First-principles data

Pb$_{3}$SSe$_{2}$ (P2$_{1}$/m), neutral V$_\text{Pb}$ defect (next to 3 S and 3 Se), 24-atom simulation cell, with respect to the elemental phases / LDA / defect formation energy 2.54 eV
HfPtPdCu (I-4m2), neutral Cu$_\text{Pt}$ defect, 32-atom simulation cell, with respect to the elemental phases / HSE06 (remark: doubtful: it includes the strain energy of another functional's geometry) / defect formation energy 1.89 eV